Calculated properties

At the r2SCAN+rVV10 level, ferroelectric tin thiohypodiphosphate shows a rms displacement along one axis at 0 K (Sn) of 0.050 Å, a rms displacement along one axis at 0 K (P) of 0.048 Å and a rms displacement along one axis at 0 K (S) of 0.058 Å.
At the DFT-r2SCAN level, ordered LiTa0.5Nb0.5O2 (P-6m2, No. 187) shows a rms displacement along one axis at 0 K (Li) of 0.087 Å, a rms displacement along one axis at 0 K (Ta) of 0.023 Å, a rms displacement along one axis at 0 K (Nb) of 0.028 Å and a rms displacement along one axis at 0 K (O) of 0.049 Å.